Simulation summary

* SrCaMg<sub>2</sub>Cu<sub>4</sub> (space group P4/mmm), 1:1 superlattice: PET-OMat-S (machine-learned potential) stiffness matrix element C44 22.71 GPa, VRH Poisson's ratio 0.291, polycrystalline longitudinal elastic wave velocity v<sub>l</sub> 4.130 km/s, polycrystalline shear wave velocity 2.243 km/s, Debye characteristic temperature from elastic data 274.9 K
* MnVFeSi (space group F-43m), 1 + 1 superlattice: rMS-RPBEl (remark: not the ground state) magnetic moment per atom 1.10 μB per atom
* BaEuZn<sub>4</sub>Si<sub>3</sub>Ge (space group Amm2), 1:1 superlattice: MACE-MPA-0 (machine-learned potential) Voigt–Reuss–Hill shear modulus 36.21 GPa, isotropic Young's modulus in the Voigt–Reuss–Hill (VRH) scheme 89.31 GPa, largest normal-mode wavenumber at the simulation cell's Brillouin-zone center 332.1 cm^-1, VRH Poisson's ratio 0.233, polycrystalline longitudinal elastic wave velocity v<sub>l</sub> 4.237 km/s, polycrystalline shear wave velocity 2.499 km/s
* SmInSe<sub>2</sub> (space group R-3m): GGA-PBEsol enthalpy of formation -1.17 eV atom⁻¹
* PdAuIn<sub>3</sub> (space group P2/c), 2:2 superlattice: GGA-PBEsol volume 20.8 Å³ per atom
* MgLaGa4 (space group F-43m): HSE volume 20.9 Å³ per atom
* Cu<sub>3</sub>Ru<sub>3</sub>Ir<sub>2</sub> (space group P-6m2), 1:1 superlattice: OFR2 calculated band gap 0.00 eV
* Sc<sub>3</sub>PS<sub>2</sub> (space group Immm): GGA-PBEsol calculated band gap 0.00 eV
* PdPtSe<sub>4</sub> (space group Pca2<sub>1</sub>), 2:2 superlattice: GGA-PBEsol calculated band gap 0.00 eV
* Mn<sub>2</sub>Al<sub>4</sub>GaGe (space group P-6m2), 1:1 superlattice: EV93 near-Fermi-level density of states (DOS, window half-width ≈ 0.4 eV) 0.585 states/eV per atom, spin polarization P close to the Fermi level -37.82 %, maximum local spin moment 1.709 Bohr magnetons
* HfZrCu<sub>2</sub>Ga<sub>2</sub> (space group P-3m1), 1:1 superlattice: OFR2 near-Fermi-level density of states (DOS, window half-width ≈ 0.4 eV) 0.632 states/eV per atom
* Fe<sub>6</sub>SiGe (space group P-4m2), 2:2 superlattice: r²SCAN VRH Poisson's ratio 0.287, polycrystalline longitudinal elastic wave velocity v<sub>l</sub> 6.159 km/s, polycrystalline shear wave velocity 3.369 km/s, Debye characteristic temperature from elastic data 488.4 K
* MnWO4 (space group P2/c): PBEsol+DMFT (remark: not the ground state) largest paramagnetic-state d-shell local moment at long times 4.815 Bohr magnetons, maximum short-time (τ = 0) d-shell moment 4.835 Bohr magnetons
* ZrScCu<sub>2</sub>Si<sub>2</sub> (space group P2<sub>1</sub>/m), 1:1 superlattice: r²SCAN near-Fermi-level density of states (DOS, window half-width ≈ 0.4 eV) 0.431 states/eV per atom
* CdTiAlGa (space group Pmm2), 2:2 superlattice: MACE-MPA-0 (machine-learned potential) Voigt–Reuss–Hill shear modulus 55.81 GPa, isotropic Young's modulus in the Voigt–Reuss–Hill (VRH) scheme 140.8 GPa, VRH Poisson's ratio 0.261, polycrystalline longitudinal elastic wave velocity v<sub>l</sub> 5.224 km/s, polycrystalline shear wave velocity 2.970 km/s, Debye characteristic temperature from elastic data 383.3 K
* Hf<sub>4</sub>MnFeIr<sub>2</sub> (space group P4/mmm), 1:1 superlattice: GGA-PBEsol volume 16.1 Å³ per atom
* MgZnO<sub>2</sub> (space group P4/nmm), 2:2 superlattice: rigid-ion Morse (force field) K<sub>0</sub> 178 GPa
* Zr<sub>3</sub>Ti<sub>3</sub>Sn<sub>2</sub> (space group P-3m1), 2:2 superlattice: LDA near-Fermi-level density of states (DOS, window half-width ≈ 0.4 eV) 1.172 states/eV per atom
* PdAu (space group Fd-3m), 2:2 superlattice: r²SCAN mass density 15.37 g/cc, average nearest-neighbor distance 2.771 Å, cell parameter a 6.400 Å, average distance between Au and its 8 nearest neighbours 2.771 Å, average distance between Pd and its 8 nearest neighbours 2.771 Å
* CrP (space group P6<sub>3</sub>/mmc): HSE calculated band gap 0.00 eV
* inverse Heusler Fe<sub>2</sub>CoGa: r²SCAN enthalpy of formation -0.14 eV atom⁻¹
* Mn<sub>2</sub>Ga<sub>2</sub>Se<sub>5</sub>, two-dimensional crystal, parallel bilayer, Se-on-Ga stacking: PBEsol+SOC magnetic moment per atom 1.05 μB per atom
* In<sub>4</sub>Sb (space group P-3m1): rSCAN (remark: doubtful: it includes the strain energy of another functional's geometry) enthalpy of formation 0.07 eV atom⁻¹
* MnCoN<sub>2</sub> (space group P-4m2), 4:4 superlattice: optB86b-vdW near-Fermi-level density of states (DOS, window half-width ≈ 0.4 eV) 0.783 states/eV per atom